Computed values

crystal & symmetry & case & method & remark & result & experiment \\
\hline
manganous sulfide & R-3m & Fe_Mn, on 1 of 14 sublattice sites & PET-OMat-S (machine-learned potential) & - & substitution energy 0.72 eV & - \\
CHfNNb & P3m1 & S_N, on 1 of 9 sublattice sites & GGA-PBEsol & - & density of states within about 0.4 eV of the Fermi level 0.228 states/eV per atom & - \\
STeW & Cm & isolated sheet, 2-layer-thick film & PBE+D3(BJ) & doubtful & ionization energy 4.27 eV & - \\
tungsten monophosphide & P6₃mc & (10-10) facet, t_film = 5.2 Å & WC & - & work function 4.92 eV & - \\
B2 CoFe & Pm-3m & (110) surface, 11.9 Å film & GGA-PBEsol & - & density of states within about 0.2 eV of the Fermi level 0.628 states/eV per atom; spin polarisation near the Fermi level -49.97 %; largest spin moment on one atom 2.852 μB & - \\
B₂CoFe & Pmc2₁ & (010) facet, t_film = 3.9 Å & GGA-PBEsol & - & density of states within about 0.2 eV of the Fermi level 0.930 states/eV per atom; spin polarisation near the Fermi level -79.76 %; largest spin moment on one atom 2.311 μB & - \\
rock-salt HfN & Fm-3m & (001) surface, 18.2 Å film & r2SCAN+SOC & - & density of states within about 0.2 eV of the Fermi level 0.288 states/eV per atom & - \\
rock-salt barium monosulfide & Fm-3m & - & GLLB-SC & - & computed smallest direct gap 4.469 eV & smallest direct gap = 3.94 eV (NaCl type, single crystal, 2 K, direct gap at X point) \\
ordered In₀.₄Ga₀.₆P₀.₄As₀.₆ & Imm2 & (010) facet, t_film = 8.1 Å & LAK & - & ionization energy 5.19 eV & - \\
SnGeSi4O12 & C2 & - & rigid-ion Morse (force field) & - & bulk modulus 138 GPa & - \\
BaCClHf & R3m & - & GGA-PBE & - & lattice constant a 3.575 Å; lattice constant c 22.70 Å & - \\
rhombohedral graphite (C) & R-3m & neutral C vacancy, 32-atom cell, from the pure elements & rev-vdW-DF2 & - & formation energy 7.93 eV & C (graphite, P63/mmc): vacancy formation energy = 7 eV (experimental estimate) \\
ordered CrOBr₀.₅Cl₀.₅ & - & isolated sheet & GGA-PBEsol & - & largest spin moment on one atom 2.375 μB; energy of mixing from CrOBr and CrOCl as such sheets -1.791 meV/atom & - \\
tetragonal silicon(IV) sulfide & - & Vac_S[0], periodic cell with 24 atoms & HSE06@PBE & - & computed widest gap near the Fermi level 3.780 eV; computed gap between filled and empty levels 3.780 eV & - \\
tin monophosphide & I4mm & (110) facet, t_film = 8.1 Å & WC & doubtful: it includes the strain energy of another functional's geometry & surface energy 0.60 J/m2 & - \\
AlCu & Pmmn & (001) facet, t_film = 10.3 Å & GGA-PBE & - & work function 4.21 eV & - \\
C₃Ga₂N₆ & R-3c & - & rev-vdW-DF2 & doubtful: it includes the strain energy of another functional's geometry & formation energy -0.07 eV/atom & - \\
Chevrel-phase lanthanum molybdenum sulfide & - & Vac_Mo[0], periodic cell with 30 atoms & GGA-PBEsol & doubtful: the average over energy may be far from the value at the Fermi level itself, and can even change the other way & density of states within about 0.4 eV of the Fermi level 0.308 states/eV per atom & - \\
gamma-GaSe & R3m & sheet, 2 layers & r2SCAN+D3(BJ) & - & electron affinity 3.66 eV & GaSe (phase not stated): electron affinity = 3.35 eV \\
Mg5Se2Te3 & C2/m & (100) surface, 9.2 Å film & rSCAN & - & ionization energy 5.47 eV & - \\
Mg2ZnO3 & C2/c & In substituting for Zn, 1 in 6 & LAK & - & computed widest gap near the Fermi level 2.958 eV; computed gap between filled and empty levels 0.000 eV & - \\
InGaAsSb & R3m & (11-20) surface, 8.6 Å film & PW91 & - & electron affinity 3.99 eV & - \\
LaRhSi₃ & I4mm & (100) facet, t_film = 4.3 Å & GGA-PBE & - & mean distance to the nearest neighbour 2.558 Å; distance between the film's outermost nuclei 2.380 Å; shortest distance between two atoms 2.392 Å & - \\
Sc4InN5 & I4/mmm & (110) surface, 6.8 Å film & WC & - & ionization energy 3.63 eV & - \\
NiAs-type titanium monosulphide & - & (10-10) facet, t_film = 8.3 Å & GGA-PBEsol & - & mean distance to the nearest neighbour 2.376 Å; distance between the film's outermost nuclei 7.437 Å; shortest distance between two atoms 2.317 Å & - \\
SnGe2Sb6S3Te9 & Cm & neutral Sn interstitial, 42-atom cell & optB88-vdW & - & computed gap between filled and empty levels 0.000 eV & - \\
CuInSSe & Cc & (010) surface, 4.1 Å film & optB88-vdW & doubtful: it includes the strain energy of another functional's geometry & surface energy 0.47 J/m2 & - \\
Al₂InN₃ & Cmc2₁ & - & PBE+D3(BJ) & doubtful: it includes the strain energy of another functional's geometry & formation energy -1.07 eV/atom & - \\
ordered W₀.₂₅Mo₀.₇₅N & P-3m1 & P_N (next to 6 Mo), on 1 of 16 sublattice sites & GGA-PBEsol & - & lattice constant a 2.861 Å; lattice constant c 11.47 Å; mean distance from the doped site to its 6 nearest neighbours 2.297 Å; change in volume per atom 2.930 % & - \\
ordered SnSe₁.₂₅S₀.₇₅ & Cm & isolated sheet, 2-layer-thick film & PBE+D3(BJ) & doubtful & ionization energy 6.10 eV & - \\
ordered Ge₀.₁₂₅Si₀.₈₇₅ & Pm & - & MACE-MPA-0 (machine-learned potential) & - & volume 20.8 Å³/atom & - \\
Sn3S5Se & P3m1 & P substituting for Se, 1 in 4 & PBE+D3(BJ) & - & lattice constant a 3.676 Å; lattice constant c 17.73 Å; mean distance from the doped site to its 3 nearest neighbours 2.624 Å; change in volume per atom -0.490 % & - \\